Q: What does GGA-PBEsol give for the neutral point defect Vac_Y in HfY2P3 in P-3m1 (24-atom cell, μi = μi(pure element))?
A: The defect formation enthalpy ΔHf is 5.53 eV.

Q: What does rVV10 give for the neutral point defect Vac_Ga (site 4 of 7) in ordered Ga0.875Al0.125Se0.75S0.25 in P3m1 (48-atom cell, μi = μi(pure element))?
A: The defect formation enthalpy ΔHf is 2.56 eV.

Q: What does HSE give for a neutral Ni vacancy (next to 6 Cu, 2 Ga and 4 Ni) in Ni3Cu2Ga in Cmmm (36-atom cell, from the pure elements) (remark: doubtful: it includes the strain energy of another functional's geometry)?
A: The defect formation enthalpy ΔHf is 1.00 eV.

Task: estimate the PET-OMat-S (machine-learned potential) result for the neutral point defect He_i in TlRbC2O6 in R-3 (40-atom cell, μi = μi(pure element)).
Answer: defect formation enthalpy ΔHf 0.24 eV

Q: What does GGA-PBEsol give for the neutral point defect Vac_Mg in InSc2Mg in Cmcm (32-atom cell, μi = μi(pure element))?
A: The defect formation enthalpy ΔHf is 1.49 eV.

Task: estimate the vdW-DF2 result for the neutral point defect Vac_H in matlockite-type calcium hydride chloride (48-atom cell, μi = μi(pure element)) (remark: doubtful: it includes the strain energy of another functional's geometry).
Answer: defect formation enthalpy ΔHf 1.59 eV

Task: estimate the rMS-RPBEl result for a neutral Cs vacancy in CsSbCl6 in R-3 (32-atom cell, from the pure elements) (remark: doubtful: it includes the strain energy of another functional's geometry).
Answer: defect formation enthalpy ΔHf 5.51 eV

Q: What does GGA-PBEsol give for the neutral point defect Ta_Ir (next to 12 Ir) in Ir7Ta in Fm-3m (32-atom host supercell, Ta-rich regime) (remark: doubtful)?
A: The defect formation enthalpy ΔHf is -2.77 eV.